Task: estimate the SevenNet-l3i5 (machine-learned potential) result for a sheet of PbFI (+1.5% biaxial strain in its plane).
Answer: lowest optical phonon at the zone centre (negative if imaginary) 27.63 cm⁻¹

Q: What does DFT-PBE give for Ir11Ni in P-6m2?
A: The lowest optical phonon at the zone centre (negative if imaginary) is 24.38 cm⁻¹.

Q: What does DFT-PBEsol give for Ge7Si5 in C2?
A: The lowest optical phonon at the zone centre (negative if imaginary) is 80.57 cm⁻¹.

Task: estimate the DFT (r2SCAN) result for tetragonal Al<sub>4</sub>P<sub>2</sub>AsSb in P-42m (-3.6% uniaxial deformation along [110]).
Answer: lowest optical phonon at the zone centre (negative if imaginary) 91.61 cm⁻¹

Q: What does DFT-PBEsol give for rhombohedral ZrNbC<sub>2</sub> in R-3m?
A: The lowest optical phonon at the zone centre (negative if imaginary) is 174.7 cm⁻¹.

Q: What does MACE-MPA-0 (machine-learned potential) give for hexagonal ZrSiC<sub>2</sub> in P6<sub>3</sub>mc?
A: The lowest optical phonon at the zone centre (negative if imaginary) is -55.20 cm⁻¹.

Task: estimate the AM05 result for TiMoRu2 in P4/mmm.
Answer: lowest optical phonon at the zone centre (negative if imaginary) 134.7 cm⁻¹

Q: What does DFT-PBE give for TiPtSi2 in P4/mmm?
A: The lowest optical phonon at the zone centre (negative if imaginary) is 49.17 cm⁻¹.

Task: estimate the DFT-PBE result for AlNbO4 in Cmmm (+2% biaxial strain in the (001) plane).
Answer: lowest optical phonon at the zone centre (negative if imaginary) -83.38 cm⁻¹, mean electronic relative permittivity 5.206 and long-wavelength refractive index (mean over directions) 2.282

Q: What does DFT-PBEsol give for LiNbO3 in C2/m?
A: The lowest optical phonon at the zone centre (negative if imaginary) is 64.01 cm⁻¹ and the mean electronic relative permittivity is 4.378.
Experiment gives LiNbO3 (R3c) an electronic permittivity of 4.5 (single crystal, at 1060 nm, square of refractive index at 1.06 um).

Q: What does DFT-PBEsol give for rhombohedral AlBN<sub>2</sub> in R3m (under 2.5 GPa pressure)?
A: The lowest optical phonon at the zone centre (negative if imaginary) is 300.3 cm⁻¹, the mean electronic relative permittivity is 4.869, the long-wavelength refractive index (mean over directions) is 2.207 and the birefringence (extraordinary less ordinary index) is -0.011.

Q: What does vdW-DF-C09 give for trigonal InBNSb in P3m1?
A: The lowest optical phonon at the zone centre (negative if imaginary) is 61.55 cm⁻¹.